Computed values

HSE06 predicts that a neutral missing Ti atom (site 2 of 2) in HfZr$_{2}$Ti$_{3}$N$_{6}$ (No. 10) (24-site supercell, all Δμ = 0 relative to the elemental phases) (remark: doubtful: it includes the strain energy of another functional's geometry) has a defect formation energy of 2.0 eV.
SG4 predicts that As on the Ge site in PtNi$_{3}$GeSi$_{3}$ (No. 146) (1 out of 4) (remark: doubtful: it includes the strain energy of another functional's geometry) has an energy of substitution of 0.6 eV.
PBEsol gives the (010) surface of In2SnTeO8 (Cmmm) (3.5 Å film) a surface energy σ of 0.7 J m-2.
HSE06 gives the (100) surface plane of Na$_{5}$InO$_{4}$ (No. 59) (thickness t = 11.0 Å) a theoretical smallest valence-to-conduction band gap at the same k-point of 2.739 eV.
PBEsol gives the (110) surface of RbCl2F (P4/mmm) (14.0 Å film) a surface energy σ of 0.1 J m-2.
LDA gives the (001) surface plane of InAs (No. 136) (thickness t = 10.8 Å) (remark: doubtful: it includes the strain energy of another functional's geometry) a surface energy σ of 0.6 J m-2. In the lab, InAs (F-43m) shows a surface energy of 0.43 J/m² (single crystal, (110) face, indentation).
HSE06 predicts that Ge on the Al site (site 1 of 3) in RuCu$_{4}$Al$_{10}$ (No. 139) (1 out of 20) has an energy of substitution of 0.3 eV.
PBEsol predicts that Ta$_{3}$WMo$_{2}$ (No. 65) has an elastic-constant Debye temperature T$_{D}$ of 307.5 K.
r2SCAN+D3(BJ) predicts that the neutral Li interstitial in Hf$_{2}$ZrNb$_{2}$S$_{10}$ (No. 156) (simulation box of 45 atoms) has a largest displacement magnitude among host-lattice atoms of 0.200 Å.
OFR2 gives Ge on the Sn site in α-SnO (1 out of 16) an electronic DOS in a window of about ±0.4 eV centered on the Fermi energy of 0.048 states/eV per atom.
N12 gives La$_{2}$Ru$_{3}$Ni (No. 166) an enthalpy of formation of -0.2 eV per atom.
r2SCAN+SOC predicts that the (0001) surface of TaW2Mo2 (R-3m) (9.1 Å film) has a theoretical energy band gap of 0.0 eV.